DFT results

crystal & space group & case & functional & remark & result \\
\hline
vitreous GeSe & - & reaction Ge-Ge + CH3OH → Ge-OCH3 + H-Ge of one molecule with one Ge-Ge bond, for a typical Ge–Ge bond of 2.72 Å, with 2 Se and 1 Ge neighbors on the attacked atom and 2 Se and 2 Ge on the leaving atom, whose other bonds make angles of 114°, 115° and 127° with this bond & PBE0-D3(BJ) on r2SCAN+rVV10 geometries & barely checked against measurements; a learned potential made the glass; probably about 0.2 eV too low, to judge by coupled cluster on molecules & ΔE‡ relative to the molecule's lowest minimum beside the bond 1.33 eV \\
interstitial-type O defect near the boundary of non-crystalline La$_2$O$_3$ on non-crystalline SiO$_2$ & - & in La$_2$O$_3$ (amorphous), d = 4.4 Å from interface 1, bonded neighbours 2 La + 1 Si and 2 La + 1 Si in charge states +2 and -2, respectively & HISS & one site in one model; includes a wider rearrangement of the stack; the defect moves or rebonds away from this site; its depth differs with its charge; the same calculation in HSE06 missed its lab check & ε(0/-2) − E$_{VBM}$, a-La$_2$O$_3$ 2.27 eV \\
o-HfO$_2$ & Pca2$_1$ & Si$_{\mathrm{Hf}}$–V$_{\mathrm{O}}$ complex, charge state +1, 4-fold coordinated O site, C1 symmetry & r²SCAN & - & interatomic distance d_Si–O from the defect Si, averaged over 3 adjacent O atoms 1.767 Å; net spin magnetic moment 1 Bohr magnetons \\
aqueous cleavage of the Si-O bond of Si(OH)-O at a corner of the cube Si8O12, whose other corners bear H (a cluster model of SiO2) by water (helped by H3PO4) & - & 3 additional explicit H₂O, etchant at 1 mol L⁻¹, associative reaction path & ωB97M-V/SMD//B3LYP-D4 & this method missed its lab check & electronic complexation energy (reactant complex minus separated reactants) -51.3 kJ mol⁻¹; electronic energy ΔE of transition state 1 (2 hydrogen transfers and Si–O bond formation) referenced to the free reactants 25.3 kJ mol⁻¹; electronic energy of INT (adduct) relative to infinitely separated reactants 23.4 kJ mol⁻¹; ΔE(TS2, Si–O cleavage + H transfer) vs. separated reactants 35.4 kJ mol⁻¹; ΔE$_{el}$(separated reactants → product complex) -34.7 kJ mol⁻¹ \\
Si2N2O & Cmc21 & B on Si's site next to N on O's site, in its lowest form at each charge & DD-r2SCAN & not checked against measurements & relaxation volume ΔV$_{rel}$ of the -1 charge state, Fermi energy at the valence band edge -3.5 Å³; Ω$_{rel}$ for q = -1 with E$_F$ at the conduction-band minimum -13.7 Å³ \\
pristine Cu(100) & - & surface Cu atom (bonded to 2 H and 8 Cu; 0.1 Å above the adsorbate-free surface's top heavy atom) beside the adsorbed product of the step H2 → H* + H* (H2 dissociates at a bond to H), surface concentration Γ = 0.99 nm⁻² & r2SCAN on r2SCAN+rVV10 geometries & the product may have lower forms & ground-state q$_{Bader}$(Cu) 0.14 e; Bader charge on core-ionised Cu, counting the hole's positive charge 0.63 e \\
reaction Al(MeCp)(CH3)2* → Al(MeCp)(CH3)* + CH3* on Al-terminated D023-ZrAl3(110) & - & - & r2SCAN+rVV10//rev-vdW-DF2 & this method puts whole depositions too far uphill & reaction energy E$_{rxn}$, non-interacting separate adsorbates 0.01 eV \\
protonolysis reaction MoCl$_3$I(g) + HI(g) → MoCl$_2$I$_2$(g) + HCl(g) & - & - & transition-state theory with Eckart tunneling on PBE0-D3(BJ)//ωB97X-D3(BJ) & the same calculation in ωB97M-V missed its lab check on rates; part of the path wasn't followed, so the barrier may be higher & log10 k$_{HPL}$ at 100 °C (k in cm³/molecule/s) -18.9; log10 k$_{HPL}$ at 200 °C (k in cm³/molecule/s) -17.7; log10 k$_{HPL}$ at 300 °C (k in cm³/molecule/s) -17.0; log10 k$_{HPL}$ at 400 °C (k in cm³/molecule/s) -16.4 \\
AlN(0001) with a 3:4 F:top-layer Al ratio, after substitution of 3.0 N nm⁻² by 3 F apiece & - & in-plane supercell area: 1.00 nm2 & r2SCAN+rVV10 & a rebuilt layer, which a real surface needn't reach; the polar slab has an unscreened field & number of back bonds broken in the simulation cell 2 \\
hexagonal ZnO & P6$_3$mc & wurtzite, (0001)[1-100] shear at a fixed hydrostatic pressure of 8 GPa, other stress components relaxed, stress and strain relative to the hydrostatic state & HSE06 on r2SCAN geometries & on a coarse k-mesh that may miss the band edges & band gap at the r2SCAN maximum stress 2.43 eV \\
gallium zinc oxide (amorphous, 2 Ga per 1 Zn) & - & Zn atom (bonded to 4 O; 3.68 Å from the defect) at an O vacancy holding one H (charge +1; as H on metal; the missing O was bonded to 3 Ga; nearest metals Ga at 1.6 Å, Ga at 2.2 Å, Ga at 2.7 Å, Zn at 3.2 Å and Ga at 3.5 Å) & HSE06 on r2SCAN geometries & such values missed their lab check; a learned potential made the glass; the sign means little, as η is near 1 & ⁶⁷Zn C_Q -16.1 MHz \\
indium zinc oxide (amorphous, 1 In per 5 Zn) & - & Zn atom (bonded to 4 O; 2.41 Å from the defect) at interstitial H (charge -1; as a hydroxyl; nearest metals Zn at 2.4 Å, Zn at 2.6 Å, Zn at 2.7 Å, Zn at 2.9 Å and Zn at 3.0 Å) & HSE06 on r2SCAN geometries & such values missed their lab check; a learned potential made the glass; it may ionize in a larger cell; metals trap two of the electrons, and in HSE06 such forms are almost never as stable as charge +1 & ⁶⁷Zn C_Q 17.0 MHz \\
a shorted capacitor of tetragonal (P4mm) PbZr0.5Ti0.5O3 (001) between Ir-ended IrAl(001) electrodes & - & 17 cation planes thick, ending in (Zr,Ti)O2, ordered alloy, CsCl-type IrAl strained to fit the film, abrupt single-domain model & LDA on r2SCAN+rVV10 geometries & not checked against measurements; the electrode is strained by up to 5.7%; sensitive to the k-mesh; carriers spilled into the film in r2SCAN+rVV10, so barriers and fields reflect a pinned band edge, not the interface & normal component of the electric field within the film (negative if directed against the polarisation) -3.4 MV/cm \\
Ru & P63/mmc & cleavage through a sheet of V on Ru sites in the (0001) plane, 3.95 V per nm² or 1 per 4 primitive cells of the plane, neutral cell, cut between atomic planes 2.13 Å apart & r²SCAN & r2SCAN probably overstates the clean faces' magnetism & normal traction T$_n$ at rigid opening δ = 2.2 Å 8.04 GPa \\
the gas-phase oxygen transfer Ru(cymene) + N2O → RuO(cymene) + N2 & - & cymene: p-cymene & PBE0-D3(BJ)//ωB97X-D3(BJ) (ωB97X-V for some structures) & the same calculation in ωB97M-V missed its lab check on transition metals' reaction enthalpies & enthalpy of reaction at 298 K -307.1 kJ mol⁻¹ \\
TiAl & P4/mmm & L10 structure, in shear on (001) along [100], other stresses relaxed & r²SCAN & run without spin, though a magnetic state lies lower at the highest stress; past the first instability in r2SCAN & lowest phonon frequency on a small supercell's q-grid at shear strain γ = 21% (zone-center acoustic modes omitted, negative for an unstable mode) -1.89 THz \\
bare Pt(111) & - & C atom (in C4H10AlO; bonded to 3 H and Al) of the adsorbed product of the step AlMe2(OiPr) → AlMe(OiPr)* + Me*, coverage 0.94 per nm² & RPBE ΔSCF on r2SCAN+rVV10 geometries & not checked against measurements; the program warned about the relaxation's electronic state; the product may have lower forms & C 1s CLS (reference: C bonded to 3 H and Al in gas-phase Al(CH3)2(OiPr), work function φ of the adsorbate-free surface added) -1.02 eV \\
substitutional C on an Si site at the coincidence interface between tetragonal MoSi$_2$(110) and Ru(0001) & - & 1 solute per 1.24 nm², 7:19 surface unit cell match, twist angle 4.2°, Ru strain 1.6% and 1.3% & r²SCAN & this method missed its lab check; an idealized interface, with no sites tried inside the Ru; the conductor would break within itself first & ΔW$_{sep}$ per solute atom (Rice-Wang), solute on the MoSi$_2$ fracture surface, negative for embrittlement -0.03 eV; ΔW$_{sep}$ (solute on the MoSi$_2$ fracture surface) 0.00 J/m^2 \\
hydroxylated (101) face of α-cristobalite SiO$_2$ with 4.9 OH nm⁻² present as single silanols & - & band of the O-H stretch of hydrogen-bonded OH bonded to Si (one mode per cell) at the reacting site after the step O-H* + Hf(MeCp)2Me(OMe) → O-Hf(MeCp)Me(OMe)* + MeCpH, slab model with a cell area of 1.6 nm² & r2SCAN+rVV10 & such values missed their lab check in r2SCAN+rVV10; the product may have lower forms; rough for a hydrogen-bonded group & anharmonic frequency (Morse estimate) 2969 cm^-1 \\
(0001)-oriented β-Si$_3$N$_4$ with surface concentrations of 6.0 × 10¹⁴ NH$_2$/cm² and 6.0 × 10¹⁴ NH/cm² & - & C atom (in C5H4F3O2, which has no bond to the surface; bonded to H and 2 C) of reacted trifluoroacetylacetone (enol) (split into C5H4F3O2 (with no bond to the surface) and H (on N)), surface concentration Γ = 0.67 nm⁻² & PBEsol ΔSCF on r2SCAN+rVV10 geometries & its lab check passed, but had no case like this; other products may be lower & C 1s binding energy (referenced to the vacuum level of the adsorbate-free surface, calibrated to one measured line) 288.16 eV \\
gaseous V(NtBu)I3 & - & name: (tert-butylimido)triiodovanadium & ωB97X-D3(BJ) & - & ZPVE 3.551 eV \\
NbC & Fm-3m & Na migration by the vacancy mechanism, on Nb's site, paired with a vacancy of Nb & RPBE on r2SCAN geometries & not checked against measurements; the ideal crystal is unstable in this method & solute–vacancy binding energy (positive = attractive) -0.13 eV \\
interphase-boundary diffusion of W along coincidence-matched Mo(110)/Ta-terminated WC-prototype TaN(0001) & - & 15:14 heterointerface supercell, azimuthal angle 0.4°, misfit strain of 1.4% and -0.7% accommodated in TaN & GGA-PBEsol & the same calculation in r2SCAN missed its lab check; an idealized interface & relative energy of substitutional W, referenced to the most stable W state there 0.00 eV; energy of the W_Mo–V_Mo pair relative to the most stable W state there 2.85 eV \\
bare Ta(110) & - & ordered monolayer of the carboxylic acid C12H22O2 (R-COOH → RCOO* + ½ H2, R = undec-10-enyl), 3.72 molecules per nm², 2 per cell & rev-vdW-DF2 & a carboxylate has bent over, and binds through its carbon too & number of tail bonds in the gauche conformation 0 per cell; average number of bonds to the surface 7.5 per molecule; avg. bond length, adsorbate O to substrate Ta 2.18 Å; avg. bond length, adsorbate C to substrate Ta 2.54 Å \\
vitreous LaAlO$_3$ & - & reaction Al-O + H2O → Al-OH + H-O of one molecule with one Al-O bond, one scissile bond (1.71 Å, chosen for a low TS), attacked Al center bound to 4 O, leaving-group O to 1 Al and 2 La at 128° and 130° to the scissile bond & r2SCAN+rVV10 & this method missed its lab check on reaction energies; a learned potential made the glass; other bonds change too; the search is unsure in glasses with a metal; the attacked bond doesn't fully break; includes a lasting rearrangement of the glass & ΔE$_r$ with respect to the isolated gas molecule and the empty glass host (exothermic if < 0) -0.80 eV \\
CoCl$_2$(10-14) slab & - & ligand transfer Cl* + Al(CH3)3 → CH3* + AlCl(CH3)2, which hands CH3 to a top Co atom (originally bonded to 5 Cl), in-plane supercell area: 1.49 nm2 & rev-vdW-DF2//r2SCAN+rVV10 & r2SCAN+rVV10 missed its lab check on barriers; a higher saddle may lie on the way; a lower path may exist & intrinsic barrier from the adsorbed state 0.51 eV; ΔE$_{TS}$ (relative to the separated reactants) -0.34 eV; largest cumulative energy rise from any state to a later one on the reaction and desorption pathway 1.63 eV \\
indium gallium oxide (amorphous, 1 In per 2 Ga) & - & O atom (neighbours Ga at 1.82 Å (which has 4 O), In at 2.21 Å (7 O), In at 2.22 Å (5 O); 2.97 Å from the defect) at an O vacancy (charge 0; the missing O was bonded to 1 In and 2 Ga; nearest metals In at 1.7 Å, Ga at 1.8 Å, Ga at 2.8 Å, Ga at 3.1 Å and In at 3.3 Å) & LAK with a full core hole on r2SCAN geometries & such values missed their lab check; a learned potential made the glass; includes a lasting rearrangement of the glass & change in oxygen K-edge X-ray absorption onset energy from that of the same atom without the defect -0.54 eV; centre-of-gravity shift of the O K-edge absorption spectrum with respect to the same atom in the defect-free cell 0.01 eV \\
hexagonal TaN & P-62m & Zn$_{\mathrm{Ta}}$, most favorable crystallographically distinct site, rich conditions limited only by the pure elements or spontaneous vacancies, no other intermetallics or compounds included & PBEsol on r2SCAN geometries & not checked against measurements; may not be converged with the cell's size & heat of solution of bulk zinc at the Ta-rich limit 3.04 eV; heat of solution of bulk zinc at the N-rich limit 0.35 eV \\
AbC AcB-stacked antiparallel bilayer MgCl$_2$ & - & anion positions in capital letters, lowest atomic plane first & r2SCAN+rVV10 & not checked against measurements & electrostatic potential of the top vacuum region relative to the bottom one -10.0 mV; avg. ESP at upper-layer atoms minus avg. ESP at lower-layer atoms -9.9 mV; electron transfer from the bottom layer to the top layer 0.15 ×10¹² cm⁻² \\
indium gallium oxide (amorphous, 1 In per 5 Ga) & - & Ga atom (bonded to 4 O; 3.88 Å from the defect) at an O vacancy holding one H (charge +1; as H on metal; the missing O was bonded to 1 In and 2 Ga; nearest metals Ga at 1.8 Å, In at 2.3 Å, Ga at 3.0 Å, Ga at 3.6 Å and Ga at 3.7 Å) & LAK on r2SCAN geometries & such values missed their lab check; a learned potential made the glass; includes a lasting rearrangement of the glass; the sign means little, as η is near 1 & C_Q(⁷¹Ga) 17.2 MHz \\
2H-MoTe$_2$ & P6$_3$/mmc & Ir$_{\mathrm{Mo}}$, Δμ$_i$ = 0 for all elements, relative to the elemental phases & rev-vdW-DF2 with HSE06 band edges & not checked against measurements & formation energy for E$_F$ in the middle of the band gap 1.72 eV; lowest-formation-energy charge state at midgap 0.00 e \\
gas-phase ligand-exchange reaction of CrO$_2$Cl$_2$ with SiH$_3$N(CH$_3$)$_2$ to form CrO$_2$(N(CH$_3$)$_2$)Cl and SiH$_3$Cl & - & - & ωB97X-D3(BJ) & - & entropy of activation at 298 K with respect to the free reactants (singlet channel, 1 bar standard state) -206.1 J/(mol K); zero-point energy correction to the activation enthalpy from separated reactants (singlet pathway) 8.6 kJ mol⁻¹ \\